{"compound": "CoNiZnSn", "space_group": "P4mm", "system": "+2.4% biaxial strain in the (001) plane", "method": "DFT (PBE)", "volume [Å³ per atom]": 14.2}